Computed values

CoGeOS in P4/nmm, No. 129 by PBEsol+DMFT -> long-time d-shell moment in the paramagnet (maximum over sites) 0.477 μB, largest instantaneous d-shell magnetic moment 1.576 μB, quasiparticle mass renormalisation 1.804
Co₄Ni₃Cu in P2/m, No. 10, on the lattice of Co4Ni3Ag by PBEsol+DMFT -> long-time d-shell moment in the paramagnet (maximum over sites) 1.211 μB, largest instantaneous d-shell magnetic moment 1.732 μB, quasiparticle mass renormalisation 2.834
FeAu4Cu3 in Pmmm by PBEsol+DMFT -> long-time d-shell moment in the paramagnet (maximum over sites) 2.673 μB, largest instantaneous d-shell magnetic moment 2.801 μB
Ta₄VFe₃ in I4/mmm, No. 139 by PBEsol+DMFT -> long-time d-shell moment in the paramagnet (maximum over sites) 0.752 μB, largest instantaneous d-shell magnetic moment 1.811 μB, quasiparticle mass renormalisation 1.704
Ti₄C₃Bi in R3̄m, No. 166 by PBEsol+DMFT -> long-time d-shell moment in the paramagnet (maximum over sites) 0.166 μB, largest instantaneous d-shell magnetic moment 1.562 μB, quasiparticle mass renormalisation 1.131
Pt₅Ni in Cmmm, No. 65 by PBEsol+DMFT -> long-time d-shell moment in the paramagnet (maximum over sites) 0.544 μB, largest instantaneous d-shell magnetic moment 1.077 μB, quasiparticle mass renormalisation 1.422
AuCu₄Ni₂ in P1̄, No. 2 by PBEsol+DMFT -> long-time d-shell moment in the paramagnet (maximum over sites) 0.191 μB, largest instantaneous d-shell magnetic moment 0.982 μB, quasiparticle mass renormalisation 1.629
MnNi6Zn in P-6m2 by PBEsol+DMFT -> long-time d-shell moment in the paramagnet (maximum over sites) 3.464 μB, largest instantaneous d-shell magnetic moment 3.638 μB
HfTaV₂C₄ in C2/m, No. 12 by PBEsol+DMFT -> long-time d-shell moment in the paramagnet (maximum over sites) 0.188 μB, largest instantaneous d-shell magnetic moment 1.746 μB, quasiparticle mass renormalisation 1.187
A15 Nb3Si in Pm-3n, +2.4% biaxial strain in the (111) plane, other dimensions held by PBEsol+DMFT -> long-time d-shell moment in the paramagnet (maximum over sites) 0.160 μB, largest instantaneous d-shell magnetic moment 1.733 μB, quasiparticle mass renormalisation 1.122
Ca2Ru2O7 in Fd-3m by PBEsol+DMFT -> long-time d-shell moment in the paramagnet (maximum over sites) 1.816 μB, largest instantaneous d-shell magnetic moment 2.316 μB
VCoGe in Pnma, No. 62, +2% biaxial strain in the (100) plane by PBEsol+DMFT -> long-time d-shell moment in the paramagnet (maximum over sites) 0.476 μB, largest instantaneous d-shell magnetic moment 1.986 μB, quasiparticle mass renormalisation 1.506
Ca3TaTi2O9 in P-3m1 by PBEsol+DMFT -> long-time d-shell moment in the paramagnet (maximum over sites) 0.152 μB, largest instantaneous d-shell magnetic moment 1.250 μB, quasiparticle mass renormalisation 1.225
NiWO₄ in P2/c, No. 13, -2% biaxial strain in the (010) plane by PBEsol+DMFT -> long-time d-shell moment in the paramagnet (maximum over sites) 1.823 μB, largest instantaneous d-shell magnetic moment 1.877 μB
BaRhIrSn₂ in I4̄m2, No. 119, -1.2% biaxial strain in the (100) plane by PBEsol+DMFT -> long-time d-shell moment in the paramagnet (maximum over sites) 0.039 μB, largest instantaneous d-shell magnetic moment 1.135 μB, quasiparticle mass renormalisation 1.042
FeZrF6 in Fm-3m by PBEsol+DMFT -> long-time d-shell moment in the paramagnet (maximum over sites) 3.912 μB, largest instantaneous d-shell magnetic moment 3.924 μB
BaCu2O3 in Cmmm, -0.5% biaxial strain in the (001) plane by PBEsol+DMFT -> long-time d-shell moment in the paramagnet (maximum over sites) 0.786 μB, largest instantaneous d-shell magnetic moment 0.919 μB
Hf₃Ru₃GeSi₂ in P6̄2m, No. 189 by PBEsol+DMFT -> long-time d-shell moment in the paramagnet (maximum over sites) 0.091 μB, largest instantaneous d-shell magnetic moment 1.478 μB, quasiparticle mass renormalisation 1.082
Au₄Mn₂Li₃ in C2/m, No. 12 by PBEsol+DMFT -> long-time d-shell moment in the paramagnet (maximum over sites) 3.792 μB, largest instantaneous d-shell magnetic moment 3.879 μB
LuCu₂O₄ in I4₁/a, No. 88, -2% uniaxial strain along [001] by PBEsol+DMFT -> long-time d-shell moment in the paramagnet (maximum over sites) 0.325 μB, largest instantaneous d-shell magnetic moment 0.861 μB, quasiparticle mass renormalisation 2.091
Cr3Ge in Fm-3m by PBEsol+DMFT -> long-time d-shell moment in the paramagnet (maximum over sites) 0.611 μB, largest instantaneous d-shell magnetic moment 2.109 μB, quasiparticle mass renormalisation 1.599
Ta₃Mo₄ in I4/mmm, No. 139 by PBEsol+DMFT -> long-time d-shell moment in the paramagnet (maximum over sites) 0.065 μB, largest instantaneous d-shell magnetic moment 1.740 μB, quasiparticle mass renormalisation 1.058
Pd₈AgAu in P2/m, No. 10 by PBEsol+DMFT -> long-time d-shell moment in the paramagnet (maximum over sites) 0.151 μB, largest instantaneous d-shell magnetic moment 0.729 μB, quasiparticle mass renormalisation 1.261
Fe₅Ge₃ in I4/mcm, No. 140 by PBEsol+DMFT -> long-time d-shell moment in the paramagnet (maximum over sites) 1.484 μB, largest instantaneous d-shell magnetic moment 2.194 μB, quasiparticle mass renormalisation 3.363
Mo₂CoPt₂CuAl₂ in P4̄m2, No. 115, on the lattice of Ti2CoPt2CuAl2 by PBEsol+DMFT -> long-time d-shell moment in the paramagnet (maximum over sites) 1.061 μB, largest instantaneous d-shell magnetic moment 1.900 μB, quasiparticle mass renormalisation 2.040
La₄Ni₈AgHgSb₆ in I4̄2m, No. 121 by PBEsol+DMFT -> long-time d-shell moment in the paramagnet (maximum over sites) 0.061 μB, largest instantaneous d-shell magnetic moment 0.958 μB, quasiparticle mass renormalisation 1.218
HfZrVSe6 in R3, on the lattice of HfZrTaSe6 by PBEsol+DMFT -> long-time d-shell moment in the paramagnet (maximum over sites) 1.291 μB, largest instantaneous d-shell magnetic moment 2.060 μB, quasiparticle mass renormalisation 2.122
Ti₄NiAu₃ in P4/mmm, No. 123 by PBEsol+DMFT -> long-time d-shell moment in the paramagnet (maximum over sites) 0.465 μB, largest instantaneous d-shell magnetic moment 1.718 μB, quasiparticle mass renormalisation 1.406
IrCuS₄ in Cmmm, No. 65 by PBEsol+DMFT (remark: doubtful: the run may have ended in a false, metastable or unconverged electronic or spin state) -> long-time d-shell moment in the paramagnet (maximum over sites) 0.010 μB, largest instantaneous d-shell magnetic moment 0.361 μB, quasiparticle mass renormalisation 1.000
Mn₄Fe₂AlGa in Pmmm, No. 47 by PBEsol+DMFT -> long-time d-shell moment in the paramagnet (maximum over sites) 1.991 μB, largest instantaneous d-shell magnetic moment 2.691 μB
V3CoN2 in P63/mmc, on the lattice of V3ZnN2 by PBEsol+DMFT -> long-time d-shell moment in the paramagnet (maximum over sites) 0.627 μB, largest instantaneous d-shell magnetic moment 1.847 μB, quasiparticle mass renormalisation 1.792
ZrTiSe₄ in P2/m, No. 10, -3% uniaxial strain along [010] by PBEsol+DMFT -> long-time d-shell moment in the paramagnet (maximum over sites) 0.058 μB, largest instantaneous d-shell magnetic moment 1.464 μB, quasiparticle mass renormalisation 1.069